Computed values

| Formula | Space group | Method | Result | experiment |
|---|---|---|---|---|
| orthorhombic Ca3 Mg4 Pt4 | Immm, No. 71 | DFT (r2SCAN) | Mg-site V_zz -0.62 ×10²¹ V/m²; asymmetry parameter η of the Mg EFG tensor 0.25; modulus of the magnesium nuclear quadrupole coupling e²Qq/h 2.99 MHz; max. NQR freq. (Mg) 0.886 MHz | - |
| Ag2Au9Ge | P4/mmm | DFT (r2SCAN) | color coordinate L* 86; a* coordinate in CIELAB color space 2; b* 14; chroma (C*_ab) 14 | - |
| tetragonal F8 Sr2 Th1 | I4/mmm, No. 139 | DFT (r2SCAN) | atomic volume 18 Å³/atom | - |
| tetragonal ordered Ba0.75Ca0.25Au | P4/mmm, No. 123 | DFT (r2SCAN) | λ at the reflectance dip 480 nm; dip reflectance 27 % | - |
| rhombohedral AlN (aluminium nitride) | R3m, No. 160 | r²SCAN shifted to the HSE06 gap | long-wavelength limit of the optical refractive index n_∞ 2.00; optical permittivity ε_opt 4.01; n(589 nm) 2.04; Δn(λ → ∞) 0.016; refractive-index anisotropy at 589 nm 0.018; Abbe number 42 | AlN (P63mc): refractive index = 2.11 (at 1550 nm, 300 K), electronic permittivity = 4.6 |
| monoclinic Al3 Au1 Y3 | C2/m, No. 12 | DFT (r2SCAN) | average Bader charge of Y 1.56 e; average Bader charge of Au -2.76 e; average Bader charge of Al -0.64 e | - |
| tetragonal F4 Mn1 Sb1 | I4_1/amd, No. 141 | r²SCAN+U | E_form -2.2 eV/atom | - |
| orthorhombic Au1 Ga1 Y1 | Pnma, No. 62 | DFT (r2SCAN) | color coordinate L* 75; a* coordinate in CIELAB color space 1; b* 7; chroma (C*_ab) 7 | - |
| triclinic C14H16F3NO2 | P-1, No. 2 | r²SCAN+rVV10 | energy separation ΔE to the next valence band 0.01 eV | - |
| tetragonal Ca2 In1 Si2 | P4/mbm, No. 127 | DFT (r2SCAN) | 5s-projected electron count per In site in the occupied bands 1.3; centroid of the occupied In 5s PDOS (E_F = 0) -5.71 eV; 5p-projected electron count per In site in the occupied bands 2.5; centroid of the occupied In 5p PDOS (E_F = 0) -2.69 eV; 3p-projected electron count per Si site in the occupied bands 3.4; centroid of the occupied Si 3p PDOS (E_F = 0) -2.48 eV | - |
| orthorhombic Ag2 Cu1 Zn3 | Cmmm, No. 65 | DFT (r2SCAN) | absorption cross section per unit volume of a small sphere in water from 400 to 700 nm 23 μm²/μm³; absorption cross section per unit volume of a small sphere in water from 700 to 1350 nm 0.78 μm²/μm³ | - |
| orthorhombic Co1 Ga2 Mg6 | Imm2, No. 44 | DFT (r2SCAN) | average Bader charge of Mg 1.44 e; average Bader charge of Co -3.75 e; average Bader charge of Ga -2.44 e | - |
| K2OsO3 | P63/m | DFT (r2SCAN) | density-of-states mass of conduction electrons 34 m_e; N_C (300 K) 5.1e+21 cm⁻³; separation between the lowest conduction band and the next one of the same spin 0.00 eV; density of states effective mass of holes 42 m_e; effective DOS N_v (T = 300 K) 6.8e+21 cm⁻³; ΔE to next VB (same spin) 0.00 eV | - |
| monoclinic Ac2 Na1 Nb1 O6 | P2_1/c, No. 14 | DFT (r2SCAN) | E_form -3.3 eV/atom | - |
| WFe3 | Immm | DFT (r2SCAN) | W-site V_zz -6.31 ×10²¹ V/m²; asymmetry parameter η of the W EFG tensor 0.41 | - |
| tetragonal As2 La1 Ni1 | I-4m2, No. 119 | DFT (r2SCAN) | ρλ figure of merit along the worst transport axis 18.0 ×10⁻¹⁶ Ω m² | - |
| monoclinic F6 H1 Sb1 | C2/m, No. 12 | r²SCAN+rVV10 | H–F nearest-neighbor distance 1.14 Å; Sb–F nearest-neighbor distance 1.86 Å | - |
| orthorhombic Fe2 K3 O4 | Fdd2, No. 43 | hybrid DFT (HSE06) | theoretical bandgap 2.4 eV | - |
| monoclinic C1 Cr1 Na3 O7 Si1 | P2_1/m, No. 11 | r²SCAN+U | density-of-states mass of conduction electrons 17 m_e; N_C (300 K) 1.8e+21 cm⁻³; separation between the lowest conduction band and the next one of the same spin 0.04 eV; effective hole mass 40 m_e; density of states effective mass of holes 17 m_e; effective DOS N_v (T = 300 K) 1.7e+21 cm⁻³ | - |
| orthorhombic Pd2 Si1 Sr1 | Cmcm, No. 63 | DFT (r2SCAN) | 4d-projected electron count per Pd site in the occupied bands 9.4; centroid of the occupied Pd 4d PDOS (E_F = 0) -3.53 eV; 3p-projected electron count per Si site in the occupied bands 3.1; centroid of the occupied Si 3p PDOS (E_F = 0) -3.51 eV | - |
| monoclinic Br1 Dy1 H2 O2 | P2_1/m, No. 11 | r²SCAN+rVV10 shifted to the HSE06 gap | long-wavelength limit of the optical refractive index n_∞ 1.89; optical permittivity ε_opt 3.59; n(589 nm) 1.92; Δn(λ → ∞) 0.083; refractive-index anisotropy at 589 nm 0.087; Abbe number 43 | - |
| orthorhombic Fe1 Fr1 Te2 | Immm, No. 71 | r²SCAN+rVV10 shifted to the HSE06 gap | index of refraction along a at a wavelength of 589 nm 4.34; real part of the refractive index for E ∥ b at 589 nm 3.14; RI at 589 nm (along c) 3.24 | - |
| NaTlSn2Se4 | P2/m | hybrid DFT (HSE06) | theoretical band-gap energy (incl. SOC) 0.00 eV | - |
| monoclinic Au1 Zr2 | C2/m, No. 12 | DFT (r2SCAN) | color coordinate L* 79; a* coordinate in CIELAB color space 1; b* 2; chroma (C*_ab) 2 | - |
| monoclinic Cl6 In1 K2 Np1 | C2/m, No. 12 | r²SCAN+rVV10 shifted to the HSE06 gap | long-wavelength limit of the optical refractive index n_∞ 1.70; optical permittivity ε_opt 2.88; n(589 nm) 1.73; Δn(λ → ∞) 0.021; refractive-index anisotropy at 589 nm 0.026; Abbe number 30 | - |
| cubic Co1 Ga1 Rh1 V1 | F-43m, No. 216 | r²SCAN + spin-orbit coupling | μ₀M_spin 0.45 T | - |
| Sc4RhIn12 | Im-3m | DFT (r2SCAN) | average Bader charge of Sc 1.41 e; average Bader charge of Rh -1.00 e; average Bader charge of In -0.39 e | - |
| orthorhombic Al1 Ga1 La1 | Pnma, No. 62 | DFT (r2SCAN) | color coordinate L* 79; a* coordinate in CIELAB color space 1; b* -3; chroma (C*_ab) 3 | - |
| monoclinic F8 Fe5 O2 | P2_1/c, No. 14 | r²SCAN+U | mean Fe Bader volume 9.0 Å³; mean O Bader volume 14.3 Å³; mean F Bader volume 12.8 Å³ | - |
| trigonal Mo2 O8 Rb1 Y1 | P-3m1, No. 164 | DFT (r2SCAN) | density-of-states mass of conduction electrons 2.9 m_e; N_C (300 K) 1.2e+20 cm⁻³; ΔE to next CB 0.00 eV; effective hole mass 3.9 m_e; density of states effective mass of holes 10 m_e; effective DOS N_v (T = 300 K) 8.5e+20 cm⁻³ | - |
| trigonal Ce1 Mn1 O8 P2 | P-3m1, No. 164 | r²SCAN+U | m_e* 38.00 m_e | - |
| Y6AlTe5 | C2/m | r²SCAN+rVV10 | E_form -1.4 eV/atom | - |